DFT results

ωB97X-D3(BJ) predicts that the transition state of the gas-phase ligand exchange Co(tmeda)Cl2 + SiH(CH3)3 → CoH(tmeda)Cl + SiCl(CH3)3 (quartet path; tmeda: tetramethylethylenediamine) has a d(Co–Cl) of the breaking bond of 2.40 Å, a Mayer bond index of the breaking Co···Cl bond of 0.45, a d(Si–H) of the breaking bond of 1.71 Å, a Mayer bond index of the breaking Si···H bond of 0.47, an incipient Co–H bond distance of 1.69 Å and a Co–H Mayer bond order (forming bond) of 0.45. ωB97X-D3(BJ) gives the reactant complex of the gas-phase insertion CoCl2 + SiF2 → Co(SiClF2)Cl (quartet) a Co–Cl separation for the bond that undergoes scission in the reaction of 2.24 Å, a cobalt-chlorine bond order from Mayer analysis for the bond that the reaction breaks of 0.70, a Co-Si internuclear distance for the bond formed in going from reactants to products of 3.07 Å, a Mayer bond order of the new Co–Si bond made by the reaction of 0.04, a Si-Cl internuclear distance for the bond formed in going from reactants to products of 2.48 Å and a Mayer bond order of the new Si–Cl bond made by the reaction of 0.49.